Ba$_{2}$TiSnO$_{6}$ [Fm$\bar{3}$m, cubic]; HSEsol; computed band gap 4.8 eV